hexagonal SnGe5 [No. 186], Bi atom occupying a Ge lattice site (site 4 of 5), 1 in 40 by MACE-MPA-0 (machine-learned potential) => substitution energy 0.61 eV